| compound | symmetry | functional | result |
|---|---|---|---|
| Pb₃S₃SeZn | R3m | PBEsol | lowest zone-centre optic mode frequency (negative when imaginary) 32.38 cm^-1 |
| BeAg2SiTe4 | I-42m | HSE06 | computed band gap 0.88 eV |